Formula  Space group  Method  Result
In8SnBi2  Immm  r2SCAN  nearest neighbours (In–In) 3.08 Å; nearest neighbours (In–Sn) 3.11 Å; nearest neighbours (In–Bi) 3.16 Å
ScHf3Ge4  Pm  r2SCAN  nearest neighbours (Ge–Ge) 2.65 Å; nearest neighbours (Sc–Ge) 2.69 Å; nearest neighbours (Hf–Ge) 2.71 Å
DyAu2Al2  P4/nmm  r2SCAN  nearest neighbours (Au–Al) 2.45 Å; nearest neighbours (Dy–Al) 3.28 Å
TlCeGeS4  P-1  r2SCAN+rVV10  nearest neighbours (Ge–S) 2.18 Å; nearest neighbours (Ce–S) 2.87 Å; nearest neighbours (Tl–S) 3.18 Å
SrMgAu4Zn2  R-3m  r2SCAN  nearest neighbours (Mg–Au) 2.65 Å; nearest neighbours (Au–Zn) 2.68 Å; nearest neighbours (Sr–Au) 3.23 Å
Pr5Ga3  I4/mcm  r2SCAN  nearest neighbours (Ga–Ga) 3.09 Å; nearest neighbours (Pr–Pr) 3.09 Å; nearest neighbours (Pr–Ga) 3.13 Å
CeZrGe2O8  I-4m2  r2SCAN  nearest neighbours (Ge–O) 1.74 Å; nearest neighbours (Zr–O) 2.16 Å; nearest neighbours (Ce–O) 2.24 Å
LaY3Al2  Pmc21  r2SCAN  nearest neighbours (Y–Al) 3.06 Å; nearest neighbours (La–Al) 3.24 Å
CaSb2S4  C2  r2SCAN+rVV10  nearest neighbours (Sb–S) 2.42 Å; nearest neighbours (Ca–S) 2.82 Å
Cu2CrF6  Pnnm  r2SCAN+U  nearest neighbours (Cr–F) 1.91 Å; nearest neighbours (Cu–F) 1.98 Å
SrNi2Cu3  P6/mmm  r2SCAN  nearest neighbours (Ni–Cu) 2.46 Å; nearest neighbours (Sr–Ni) 2.95 Å
Fr3CaMn2F9  P-3m1  r2SCAN+U  nearest neighbours (Mn–F) 2.16 Å; nearest neighbours (Ca–F) 2.30 Å; nearest neighbours (Fr–F) 3.12 Å
UPdPt6  P4/mmm  r2SCAN  nearest neighbours (Pt–Pt) 2.83 Å; nearest neighbours (Pd–Pt) 2.84 Å; nearest neighbours (U–Pt) 2.84 Å
Zr7Zn  Fm-3m  r2SCAN  nearest neighbours (Zr–Zn) 3.15 Å; nearest neighbours (Zr–Zr) 3.15 Å
HfPtCu4  F-43m  r2SCAN  nearest neighbours (Cu–Cu) 2.40 Å; nearest neighbours (Hf–Cu) 2.83 Å; nearest neighbours (Pt–Cu) 2.83 Å
TaRu3Ga2  P4/mmm  r2SCAN  nearest neighbours (Ru–Ga) 2.60 Å; nearest neighbours (Ta–Ru) 2.67 Å